{"formula": "a (111) superlattice of perovskite SrTiO3 and BaTiO3", "case": "3 and 1 cation planes in turn, stress-free, space group P1, pseudocubic axes a ≤ b ≤ c", "xc": "DFT-LDA", "remark": "the same calculation in PBEsol on the r2SCAN+rVV10 structure missed its lab check", "optical dielectric constant along the a axis": 6.36, "ε^∞_bb": 6.36, "clamped-ion dielectric constant in the c direction": 6.33}
{"formula": "CaHfO₃ crystallized in a perovskite lattice", "case": "(001) layer biaxially strained by +3%, P21/m space group, pseudocubic a axis no longer than b", "xc": "DFT-LDA", "remark": "the same calculation in PBEsol on the r2SCAN+rVV10 structure missed its lab check", "optical dielectric constant along the a axis": 4.50, "ε^∞_bb": 4.45, "clamped-ion dielectric constant in the c direction": 4.44}
{"formula": "anatase TiO2 with 3 Sc for Ti and 1 interstitial Sc in 16 formula units", "case": "lowest arrangement found, stress-free, space group P1, the ideal anatase cell's axes a ≤ b", "xc": "DFT (PBEsol)", "remark": "the same calculation in PBEsol on the r2SCAN+rVV10 structure missed its lab check", "optical dielectric constant along the a axis": 6.18, "ε^∞_bb": 5.89, "clamped-ion dielectric constant in the c direction": 5.64}
{"formula": "CaSnO₃ crystallized in a perovskite lattice", "case": "relaxed to zero stress, Pnma symmetry, referred to the pseudocubic cell with a ≤ b ≤ c", "xc": "PBEsol on r2SCAN+rVV10 geometries", "remark": "this method missed its lab check", "optical dielectric constant along the a axis": 4.32, "ε^∞_bb": 4.36, "clamped-ion dielectric constant in the c direction": 4.36}
{"formula": "(111) SrTiO₃/SrHfO₃ perovskite SL", "case": "2 and 2 cation planes in turn, stress-free, space group Pc, pseudocubic axes a ≤ b ≤ c", "xc": "DFT-LDA", "remark": "the same calculation in PBEsol on the r2SCAN+rVV10 structure missed its lab check", "optical dielectric constant along the a axis": 5.27, "ε^∞_bb": 5.29, "clamped-ion dielectric constant in the c direction": 5.29}
{"formula": "rutile TiO2 with 1 Zn for Ti and 2 interstitial H in 8 formula units", "case": "lowest arrangement found, stress-free, space group Cm, the ideal rutile cell's axes a ≤ b", "xc": "DFT (PBEsol)", "remark": "the same calculation in PBEsol on the r2SCAN+rVV10 structure missed its lab check", "optical dielectric constant along the a axis": 6.27, "ε^∞_bb": 6.31, "clamped-ion dielectric constant in the c direction": 7.32}
{"formula": "a (001) superlattice of rutile TiO2 and HfO2", "case": "5 and 1 cation planes in turn, stress-free, space group C2/m, the ideal rutile cell's axes a ≤ b", "xc": "PBEsol on r2SCAN+rVV10 geometries", "remark": "this method missed its lab check; the rutile cell can't hold a distortion that may lower it", "optical dielectric constant along the a axis": 6.72, "ε^∞_bb": 6.72, "clamped-ion dielectric constant in the c direction": 7.90}
{"formula": "perovskite SrTiO3 with 1 Hf for Ti in 4 formula units", "case": "(111) film at -2% biaxial strain, space group P1, pseudocubic axes a ≤ b ≤ c", "xc": "DFT-LDA", "remark": "the same calculation in PBEsol on the r2SCAN+rVV10 structure missed its lab check; for one orientation of the dopants", "optical dielectric constant along the a axis": 5.74, "ε^∞_bb": 5.75, "clamped-ion dielectric constant in the c direction": 5.69}